Computed values

Within DFT-HSE06, rhombohedral Sc3As2 [No. 166] (remark: without LO-TO splitting) is found to have a highest zone-center phonon frequency of 349 cm⁻¹.
rhombohedral PdNiSn4 [No. 166] was studied in DFT-HSE06 (remark: without LO-TO splitting), where its highest zone-center phonon frequency equals 166 cm⁻¹.
trigonal Ga2AlP2As [No. 164] was studied in DFT-PBEsol (remark: without LO-TO splitting), where its highest zone-center phonon frequency equals 275 cm⁻¹.
Within PET-OMAD-S (machine-learned potential), tetragonal Ta3Mg [No. 123] (remark: without LO-TO splitting) is found to have a highest zone-center phonon frequency of 275 cm⁻¹.
trigonal AlHfNbO6 [No. 163] was studied in DFT-PBEsol (remark: without LO-TO splitting), where its highest zone-center phonon frequency equals 727 cm⁻¹.
Within PET-OMat-S (machine-learned potential), cubic MgTi2O4 (ε_biax = +2% in the (110) plane) (remark: without LO-TO splitting) is found to have a highest zone-center phonon frequency of 604 cm⁻¹.
Within rVV10, ReSSe [P-3m1] (remark: without LO-TO splitting) is found to have a highest zone-center phonon frequency of 354 cm⁻¹.
tetragonal Cs2SeI4 [No. 139] (+2.4% biaxial (001) strain at constant perpendicular cell length) was studied in CHGNet 0.3.0+D3(BJ) (machine-learned potential) (remark: without LO-TO splitting), where its highest zone-center phonon frequency equals 136 cm⁻¹.
MoW2N3 [Cm] was studied in PET-MAD-S 1.6 (machine-learned potential) (remark: without LO-TO splitting), where its highest zone-center phonon frequency equals 524 cm⁻¹.
Within HISS, tetragonal Sr2Mn2OTe2F2 [No. 139] (remark: without LO-TO splitting) is found to have a highest zone-center phonon frequency of 377 cm⁻¹.
Within DFT-PBEsol, hexagonal lanthanum indate [No. 194] (remark: without LO-TO splitting) is found to have a highest zone-center phonon frequency of 618 cm⁻¹.
Within DFT-PBEsol, tetragonal K2MgPbTe4 [No. 121] (remark: without LO-TO splitting) is found to have a highest zone-center phonon frequency of 234 cm⁻¹.